MS-PBEl predicts that intermetallic V₃Mo₅ (P4/mmm) (pressure: 16 GPa) (remark: doubtful: the average over energy may be far from the value at the Fermi level itself, and can even change the other way) has a density of states N(E) averaged over approximately EF ± 0.2 eV of 0.513 states/eV per atom.
HISS predicts that FeGa2Si (P63/mmc) (-3.6% biaxial strain in the (0001) plane) has a density of states N(E) averaged over approximately EF ± 0.2 eV of 0.243 states/eV per atom, a strain energy of 53.92 meV atom⁻¹ and an average in-plane stress (tensile positive) of -19.70 GPa.
OFR2 predicts that Ga₂AlBSb₄ (P3m1) (+2% (0001) biaxial strain, out-of-plane dimension fixed) has a density of states N(E) averaged over approximately EF ± 0.2 eV of 0.047 states/eV per atom, a strain energy of 7.830 meV atom⁻¹ and an average in-plane stress (tensile positive) of 2.573 GPa.
HSE gives TiNbCN (I-4m2) a density of states N(E) averaged over approximately EF ± 0.2 eV of 0.283 states/eV per atom.
MS0 gives intermetallic Sc₄PtAg₃ (P4/mmm) a density of states N(E) averaged over approximately EF ± 0.2 eV of 0.666 states/eV per atom.
SOGGA gives Ti3Sn (I4/mmm) a density of states N(E) averaged over approximately EF ± 0.2 eV of 1.097 states/eV per atom, a Fermi velocity averaged over the Fermi surface of 2.453 10⁵ m/s, a free-carrier plasma energy averaged over all directions of 3.401 eV, an unscreened plasma energy in the basal plane of 3.573 eV, a ⟨ρλ⟩ (orientational average) of 12.67 10⁻¹⁶ Ω m² and a resistivity–mean free path product in the basal plane of 12.30 10⁻¹⁶ Ω m².
SOGGA gives ScHfRuPt (F-43m) (on the lattice of ScHfRuCo) a density of states N(E) averaged over approximately EF ± 0.2 eV of 0.680 states/eV per atom and a Fermi velocity averaged over the Fermi surface of 4.774 10⁵ m/s.
HSE predicts that SnGe₂C (R3m) (biaxial ε∥ = -1%, (0001) plane) has a density of states N(E) averaged over approximately EF ± 0.2 eV of 0.020 states/eV per atom.
LDA (VWN) gives Ta₂NbAsSb₂ (Amm2) a density of states N(E) averaged over approximately EF ± 0.2 eV of 0.207 states/eV per atom.
HISS predicts that intermetallic Mg₂Pt (C2/c) has a density of states N(E) averaged over approximately EF ± 0.2 eV of 0.235 states/eV per atom.
SOGGA gives lithium barium titanium oxide (LiBa₂TiO₆) (Fm-3m) (remark: doubtful: a missing or small moment may come from starting with too little spin, or none) a density of states N(E) averaged over approximately EF ± 0.2 eV of 1.271 states/eV per atom and a largest single-site spin moment (m_max) of 0.000 μB.
WC gives ZrVAg (P4/nmm) a density of states N(E) averaged over approximately EF ± 0.2 eV of 0.876 states/eV per atom.
r2SCAN+SOC gives intermetallic TiTa₂Pt (Ama2) a density of states N(E) averaged over approximately EF ± 0.2 eV of 0.481 states/eV per atom.
LDA gives intermetallic Ti₂AlSn (I-4m2) a density of states N(E) averaged over approximately EF ± 0.2 eV of 0.654 states/eV per atom and a Fermi velocity averaged over the Fermi surface of 3.309 10⁵ m/s.
HSE predicts that intermetallic TaNi₃Al₂ (P4/mmm) (using the TaIr₃Al₂ cell parameters) has a density of states N(E) averaged over approximately EF ± 0.2 eV of 0.638 states/eV per atom.
v2-sregTM gives B19 VPt (Pmma) (+1.5% uniaxial strain along [001]) a density of states N(E) averaged over approximately EF ± 0.2 eV of 1.029 states/eV per atom and a Fermi velocity averaged over the Fermi surface of 3.121 10⁵ m/s.
GGA-PBEsol predicts that intermetallic ScTa₂Ru₃ (P4/mmm) (using the LaTa₂Ru₃ cell parameters) has a density of states N(E) averaged over approximately EF ± 0.2 eV of 0.690 states/eV per atom, a free-carrier plasma energy averaged over all directions of 3.826 eV, an unscreened plasma energy in the basal plane of 3.227 eV, a ħω_p,c of 4.807 eV, a ⟨ρλ⟩ (orientational average) of 14.14 10⁻¹⁶ Ω m² and a resistivity–mean free path product in the basal plane of 23.21 10⁻¹⁶ Ω m².
GGA-PBEsol predicts that Pb₄CGe₃ (P-4m2) (biaxial ε∥ = +1.5%, (001) plane) has a density of states N(E) averaged over approximately EF ± 0.2 eV of 0.261 states/eV per atom, a strain energy of 2.293 meV atom⁻¹ and an average in-plane stress (tensile positive) of 0.860 GPa.
AM05 gives Ag2Rh5 (I4/mmm) (+3% uniaxial strain along [001]) a density of states N(E) averaged over approximately EF ± 0.2 eV of 1.183 states/eV per atom.
BEEF-vdW gives NbW₂CN₂ (Cm) a density of states N(E) averaged over approximately EF ± 0.2 eV of 0.325 states/eV per atom.
HSE12s gives intermetallic Ir₅Pt (Cmmm) (biaxial ε∥ = +2%, (001) plane) a density of states N(E) averaged over approximately EF ± 0.2 eV of 0.816 states/eV per atom, a strain energy of 21.36 meV atom⁻¹ and an average in-plane stress (tensile positive) of 11.65 GPa.
r²SCAN gives intermetallic Nb₈Au (I4/mmm) a density of states N(E) averaged over approximately EF ± 0.2 eV of 0.839 states/eV per atom.
AM05 gives Mg3Hf4Zr2 (P-1) a density of states N(E) averaged over approximately EF ± 0.2 eV of 0.592 states/eV per atom.
r2SCAN+SOC gives W3Mo (P4/nmm) (on the lattice of Ta3Mo) (remark: doubtful) a density of states N(E) averaged over approximately EF ± 0.2 eV of 0.425 states/eV per atom.